crystal & case & theory & remark & In 3d core-level binding energy shift relative to the In average in the defect-free film [eV] \\
\hline
amorphous InGaZnO4 (cooled at 270 K/ps) & In atom (with a share of the trapped electrons; neighbours O at 2.09, 2.10 and 2.15 Å; nearest metal In at 2.68 Å; 1.49 Å from the defect) at an O vacancy (charge 0; the missing O was bonded to 3 In and 1 Ga; nearest metals In at 1.5 Å, In at 2.1 Å, In at 2.4 Å, Ga at 2.8 Å and In at 3.7 Å) & LAK ΔSCF on r²SCAN geometries & not checked against measurements; a learned potential made the glass & 0.21 \\